compound  system  theory  remark  result
amorphous indium gallium zinc oxide with an atomic ratio of In:Ga:Zn = 5:1:3  Ga atom (with a share of the trapped electrons; neighbours O at 1.81, 1.86 and 1.89 Å; nearest metal In at 2.66 Å; 2.52 Å from the defect) at an O vacancy holding one H (charge -1; as H on metal; the missing O was bonded to 1 In, 1 Ga and 1 Zn; nearest metals Zn at 1.5 Å, In at 2.1 Å, Ga at 2.5 Å, Zn at 3.3 Å and Zn at 3.4 Å)  DFT (r2SCAN)  such values missed their lab check; a learned potential made the glass; it may ionize in a larger cell; metals trap two of the electrons, and in HSE06 such forms are almost never as stable as charge +1  quadrupole coupling C_Q of ⁷¹Ga -15.1 MHz; field-gradient asymmetry η 0.72
hydroxylated hexagonal La2O3(0001) surface at a coverage of 10.0 OH nm⁻²  C atom (in C3H8AlO2; bonded to H, O and 2 C) of the adsorbed product of the step O-AlMe(OiPr)* + H2O → O-Al(OH)(OiPr)* + CH4 (earlier: AlMe2(OiPr) monomer binds at O-H and loses Me as CH4), areal coverage of 0.83 per square nanometer  PBEsol ΔSCF on r²SCAN+rVV10 geometries  its lab check passed, but had no case like this; one of several forms of this termination; the surface is metastable, as it has a lower form; the product may have lower forms; a little less sure, as it converged slowly  core-level C 1s binding energy (from the vacuum level of the adsorbate-free surface, calibrated to one measured line) 290.45 eV
elementary step CHCOH* + * → CHCO* + H* on Rh(100)  -  RPBE//rev-vdW-DF2  -  activation barrier from the adsorbed reactant 1.14 eV; energy of the transition state relative to the gas-phase reactant -1.95 eV
amorphous indium gallium zinc oxide with an atomic ratio of In:Ga:Zn = 1:4:1  In atom (neighbours O at 2.11, 2.13, 2.16, 2.23, 2.24 and 2.27 Å; nearest metal Ga at 3.03 Å; 5.25 Å from the defect) at an O vacancy (charge +1; the missing O was bonded to 2 Ga and 1 Zn; nearest metals Ga at 1.7 Å, Ga at 2.5 Å, Zn at 2.6 Å, Ga at 2.9 Å and Ga at 3.5 Å)  HSE06 on r²SCAN geometries  not checked against measurements; a learned potential made the glass; it may ionize in a larger cell; this method's Ga and In couplings were 30 to 70% too small in two measured radicals; the isotropic part lacks core polarization; this form is never the stable one in HSE06  isotropic ¹¹⁵In hyperfine coupling 93.0 MHz; principal ¹¹⁵In hyperfine value (smallest in size) 92.0 MHz; principal ¹¹⁵In hyperfine value (middle in size) 92.0 MHz; principal ¹¹⁵In hyperfine value (largest in size) 97.0 MHz